[r²SCAN] LiMnCuGe in F-43m: volume = 13.4 Å³ per atom